Simulation summary

MS1 run on CsRbBi2S4 (C2) (remark: doubtful) finished: hole mass (harmonic mean over directions) = 3.863 m_e